Simulation summary

Task: estimate the optB86b-vdW result for FeBC (space group P63mc).
Answer: electronic DOS in a window of about ±0.2 eV centered on the Fermi energy 0.464 states/eV per atom, spin polarization P close to the Fermi level -27.10 % and largest local magnetic moment (spin contribution) 2.458 μ_B

Task: estimate the DFT-LDA result for In3PSb2 (space group P3m1).
Answer: electronic DOS in a window of about ±0.2 eV centered on the Fermi energy 0.060 states/eV per atom

Q: What does DFT (PBEsol) give for Fe3PtNi (space group P4mm) (+1.6% strain applied along the [001] axis) (remark: doubtful)?
A: The electronic DOS in a window of about ±0.2 eV centered on the Fermi energy is 0.795 states/eV per atom and the energy relative to the unstrained structure is 1.192 meV per atom.

Q: What does DFT-LDA give for Au5Sn (space group R32) (-3% uniaxial strain along [1-100])?
A: The electronic DOS in a window of about ±0.2 eV centered on the Fermi energy is 0.248 states/eV per atom, the energy relative to the unstrained structure is 5.664 meV per atom and the tension-positive uniaxial stress is -3.937 GPa.

Q: What does DFT-LDA give for SnZnTe2 (space group R-3m) (under 3 GPa pressure)?
A: The electronic DOS in a window of about ±0.2 eV centered on the Fermi energy is 0.324 states/eV per atom and the average Fermi velocity is 8.466 10⁵ m/s.

Q: What does PBE+D3(BJ) give for Se (space group Pmma) (-3% biaxial strain in the (001) plane)?
A: The electronic DOS in a window of about ±0.2 eV centered on the Fermi energy is 0.433 states/eV per atom, the average Fermi velocity is 10.91 10⁵ m/s and the mean in-plane stress (negative in compression) is -3.144 GPa.

Task: estimate the DFT (PBEsol) result for CoPt2Ni (space group Cm) (-1.5% strain applied along the [100] axis).
Answer: electronic DOS in a window of about ±0.2 eV centered on the Fermi energy 1.165 states/eV per atom, average Fermi velocity 2.858 10⁵ m/s, spin polarization P close to the Fermi level -54.99 %, largest local magnetic moment (spin contribution) 1.871 μ_B, energy relative to the unstrained structure 2.862 meV per atom and tension-positive uniaxial stress -4.643 GPa

Task: estimate the DFT (PBE) result for full-Heusler FeCo2Si (remark: doubtful).
Answer: electronic DOS in a window of about ±0.2 eV centered on the Fermi energy 0.723 states/eV per atom and spin polarization P close to the Fermi level -49.05 %

Task: estimate the DFT (PBEsol) result for a 2D slab of TaPbSe2S2.
Answer: electronic DOS in a window of about ±0.2 eV centered on the Fermi energy 0.424 states/eV per atom

Q: What does DFT-LDA give for MgZn3S4 (space group Pm-3m) (at 2.5 GPa) (remark: doubtful)?
A: The electronic DOS in a window of about ±0.2 eV centered on the Fermi energy is 0.107 states/eV per atom.

Task: estimate the WC result for Ni3In2PBr (space group R3m).
Answer: electronic DOS in a window of about ±0.2 eV centered on the Fermi energy 0.466 states/eV per atom

Q: What does r2SCAN meta-GGA give for HfTi2N3 (space group P-3m1)?
A: The electronic DOS in a window of about ±0.2 eV centered on the Fermi energy is 0.349 states/eV per atom.